At the r2SCAN meta-GGA level, a (010)-oriented Dion–Jacobson LaNb$_2$O$_7$Rb surface in Imma, no. 74 (outermost layer a half-occupied layer of Rb, subsurface O, from the bulk band edges) shows an electron affinity of 2.4 eV.
According to DD-RSH-CAM, a vacant sulfur site in BaCuS$_3$Sc in Cmcm, no. 63 (Wyckoff position 8f (0, 0.37, 0.55)) (remark: further charges may be stable) has a transition level above valence band (+2/+1) of 1.42 eV, a transition level below conduction band (+2/+1) of 0.83 eV, a transition level above valence band (+1/0) of 1.73 eV and a transition level below conduction band (+1/0) of 0.51 eV.
At the r2SCAN meta-GGA level, dilute-limit Ni incorporation in γ-AlTi (remark: it replaces Al) shows a heat of solution at saturation of 0.39 eV and a change of volume of -4.6 Å³ per solute atom.
At the HSE06 hybrid DFT level, F migration by the vacancy mechanism in CaF2 (fluorite-type, charge +1) shows a migration barrier (one hop, over the shortest distance, 2.72 Å) of 0.26 eV.
According to r2SCAN meta-GGA, a (211)-oriented NaO$_4$TiY surface in Pbcm, no. 57 (outermost layer O (out of Na$_2$O), subsurface 2 Na (out of Na$_2$O) and 2 O, from the bulk band edges) has an electron affinity of 3.1 eV.
According to r2SCAN+rVV10, a (100)-oriented Sm(IO$_3$)$_3$·2H$_2$O surface in P-1, no. 2 (outermost layer a half-occupied layer of O, subsurface a half-occupied layer of O and O, from the bulk band edges) (remark: 4f levels left out) has an electron affinity of 3.9 eV.
According to r2SCAN meta-GGA, a (111)-oriented Heusler InMgNi$_2$ surface (outermost layer a half-occupied layer of Mg, subsurface Ni) has an outer atoms move out from slab middle (Mg) of -0.08 Å.
At the r2SCAN meta-GGA level, the (100) surface of CaMg2Au in Cmcm (ending in CaMg2Au over CaMg2Au) shows a tensile surface stress averaged over directions of 0.6 N/m.
According to r2SCAN meta-GGA, a (111)-oriented AlAu$_2$Hf surface in Fm-3m, no. 225 (outermost layer Au, subsurface Hf) has a work function of 4.7 eV.
At the r2SCAN meta-GGA level, La on Hf's site next to S on O's site in monoclinic HfO2 in P21/c (remark: the host may rearrange around La_Hf–S_O(+3); a level of La_Hf–S_O may be missing) shows a transition level above valence band (+3/+1) of 0.92 eV.
According to r2SCAN meta-GGA, a (001)-oriented O$_3$RuSr surface in C2/m, no. 12 (outermost layer Sr, subsurface O, from the bulk band edges) has an ionization potential of 4.9 eV.
At the r2SCAN meta-GGA level, a (001)-oriented NiP$_3$Si$_3$ surface in P2$_1$, no. 4 (outermost layer Si, subsurface SiP) shows a surface energy of 1.0 J/m².
According to r2SCAN meta-GGA, a (001)-oriented Mn$_3$Sc$_2$W surface in C2/m, no. 12 (outermost layer a half-occupied layer of Mn, subsurface Sc) has a surface energy of 1.9 J/m².
According to r2SCAN with HSE06 band edges, a vacant oxygen site in O$_6$ScY$_3$ in Ia-3, no. 206 (in the growth limit that most favours this defect) has a formation energy with Fermi level at valence band top (charge +2) of -6.75 eV, a formation energy with Fermi level at valence band top (charge +1) of -3.69 eV, a formation energy with Fermi level at valence band top (charge 0) of 0.47 eV, a formation energy with Fermi level at valence band top (charge -1) of 5.45 eV and a formation energy with Fermi level at valence band top (charge -2) of 10.76 eV.
At the r2SCAN meta-GGA level, a (101)-oriented K$_6$O$_5$Pb$_2$ surface in P-1, no. 2 (outermost layer KPbO, subsurface O) shows an outer atoms move out from slab middle (O) of -0.26 Å, an outer atoms move out from slab middle (Pb) of -0.06 Å and an outer atoms move out from slab middle (K) of 0.00 Å.
At the HSE06 hybrid DFT level, a configurationally random alloy of SrSi$_x$Ge$_{1-x}$O$_3$ (x = 0.25) in C2/c, no. 15 shows a theoretical band gap with spin-orbit coupling of 5.40 eV, a theoretical least direct gap of 5.54 eV and a theoretical gap bowing of 0.93 eV.
According to r2SCAN meta-GGA, a (10-10)-oriented CCrHf surface in P-62m, no. 189 (outermost layer Hf, subsurface C) has a work function of 4.0 eV.
According to r2SCAN meta-GGA, the (10-12) surface of MgAu2Ga in P63/mmc (ending in half a plane of Au over MgAu) has a work function of 4.1 eV.
At the r2SCAN meta-GGA level, a (111)-oriented L12 Ir$_3$Ti surface in Pm-3m, no. 221 (outermost layer Ir3Ti, subsurface Ir3Ti) shows an outer atoms move out from slab middle (Ir) of -0.06 Å and an outer atoms move out from slab middle (Ti) of -0.10 Å.
According to r2SCAN with HSE06 band edges, Cr on Ga's site in alpha-quartz-type GaAsO4 in P3121 (in the growth that favours it most) has a formation energy with Fermi level at valence band top (charge +3) of -3.10 eV, a formation energy with Fermi level at valence band top (charge +2) of -2.84 eV, a formation energy with Fermi level at valence band top (charge +1) of -1.80 eV, a formation energy with Fermi level at valence band top (charge 0) of 1.26 eV, a formation energy with Fermi level at valence band top (charge -1) of 6.49 eV and a formation energy with Fermi level at valence band top (charge -2) of 12.07 eV.
At the r2SCAN with HSE06 band edges level, Mg on Ag's site in AgMg2GaS4 in I-42m (in the growth that favours it most) (remark: further charges may be stable) shows a formation energy with Fermi level at valence band top (charge +1) of -1.40 eV and a formation energy with Fermi level at valence band top (charge -1) of 5.38 eV.
According to HSE06 hybrid DFT, Sr on Ag's site in Ag4P2S7 in C2/c (site 8f at 0.04 0.22 0.05) has a transition level above valence band (+1/-1) of 1.70 eV and a transition level below conduction band (+1/-1) of 1.20 eV.
According to r2SCAN+rVV10, a (100)-oriented BiPSr$_2$Zn surface in P2$_1$/m, no. 11 (outermost layer P, subsurface Sr) has a surface energy of 0.5 J/m².
At the r2SCAN meta-GGA level, a (10-11)-oriented Al$_4$Li$_9$Sn$_5$ surface in P-3m1, no. 164 (outermost layer Sn, subsurface Li) shows a work function of 4.0 eV.